Co (space group P6₃/mmc), interstitial hydrogen diffusion, ferromagnetic, no tunneling, in the slowest direction, nearly isotropic
functional: PBEsol + harmonic transition-state theory on rescaled RPBE geometries and vibrations
remark: the same calculation in RPBE missed its lab check on activation energies
log₁₀ D (D in m²/s) at 100 °C: -15.2
log₁₀ D (D in m²/s) at 400 °C: -11.1
log₁₀ D (D in m²/s) at 800 °C: -9.3
diffusion E_a (local Arrhenius slope, 400 °C): 0.67 eV
log10 of the diffusion pre-exponential factor D_0 (m²/s) at 400 °C: -6.1

Ni₂Si (space group Pnma), interstitial hydrogen diffusion, no tunneling, in the fastest direction, along [010]
functional: PBEsol + harmonic transition-state theory on rescaled r²SCAN geometries and vibrations
remark: not checked against measurements; reaching this path from the most stable site may cost more
log₁₀ D (D in m²/s) at 100 °C: -13.1
log₁₀ D (D in m²/s) at 400 °C: -9.9
log₁₀ D (D in m²/s) at 800 °C: -8.4
diffusion E_a (local Arrhenius slope, 400 °C): 0.53 eV
log10 of the diffusion pre-exponential factor D_0 (m²/s) at 400 °C: -6.0